| Formula | Space group | System | Functional | Remark | Result |
|---|---|---|---|---|---|
| PdBaSiGe2 | I4mm | +2.25% biaxial strain parallel to (001) | r²SCAN | - | density of states within about 0.2 eV of the Fermi level 0.379 states/eV per atom; energy relative to the unstrained cell 8.749 meV/atom; mean in-plane stress, positive in tension 2.950 GPa |
| Co3FeB4 | Pm | -2.25% [010] uniaxial strain, lateral dimensions fixed | PBEsol+DMFT | - | largest lasting moment of a d shell in the paramagnet 0.554 μB; largest instantaneous moment of a d shell 1.758 μB; mass enhancement of the quasiparticles 1.606 |
| Ga3NBi2 | P4/mmm | - | r²SCAN | - | formation energy 0.62 eV/atom |
| Ga3In2P5 | Cm | - | vdW-DF2 | - | volume 24.6 Å³/atom |
| Na2Ga2GeSn | P-6m2 | - | r²SCAN | doubtful | density of states within about 0.2 eV of the Fermi level 0.327 states/eV per atom |
| AuCoBa2N2 | Pmmm | constrained to the Ba2CoCuN2 lattice | HSE06 | - | net magnetic moment 0.01 μB/atom |
| Al3InN3Sb | Cm | - | MS-PBEl | - | density of states within about 0.2 eV of the Fermi level 0.198 states/eV per atom |
| 1T-TiS2 | - | [1-100]–[11-20] shear strain: +3% | GFN1-xTB (tight binding) | - | density of states within about 0.2 eV of the Fermi level 1.660 states/eV per atom; mean Fermi velocity 0.512 10⁵ m/s; energy relative to the unstrained cell 2.216 meV/atom; shear stress 1.349 GPa |
| Sn4CuNi2Co | P3m1 | [0001]–[11-20] shear strain: +2.25% | HSE06 | - | theoretical band gap 0.00 eV |
| BiLi | Pm-3m | - | TPSS | - | formation energy -0.40 eV/atom |
| BiZrSc | I4/mmm | - | r²SCAN | - | formation energy -0.58 eV/atom |
| PdHCl6 | C2/m | - | vdW-DF | - | density of states within about 0.2 eV of the Fermi level 1.453 states/eV per atom |
| L12 Pd3Fe | - | - | GGA-PBEsol | doubtful | mean Fermi velocity 2.740 10⁵ m/s |
| Li7Pt | Fm-3m | - | HSE06 | doubtful: it includes the strain energy of another functional's geometry | formation energy -0.19 eV/atom |
| InSe | - | 2D form | PBE0@PBE | - | theoretical smallest direct gap 2.939 eV |
| ReNb2S4Se2 | P3m1 | - | v2-sregTM | doubtful | net magnetic moment 0.08 μB/atom |